Calculated properties

Calculations on N at an interstitial site (Nᵢ) in m-zirconium dioxide (charge 0, spin 1/2, about C1 symmetry, nucleus: Zr with 7 O at 2.05 to 2.35 Å and 1 N at 2.74 Å, 2.74 Å from the atom with the most spin) with PBEsol on HSE06 geometries (remark: this charge is never the stable one) yield a ⁹¹Zr nuclear quadrupole coupling constant (NQCC) of -40.6 MHz and an integrated spin magnetization in the atom's Voronoi volume of 0.010 electrons.